DFT results

compound	symmetry	system	functional	theoretical widest gap near the Fermi level [eV]	theoretical gap between filled and empty levels [eV]
trigonal PbCdSnS3	P3m1, no. 156	neutral cadmium antisite on the tin site, 24-atom supercell	HSE06 hybrid DFT	0.757	0.757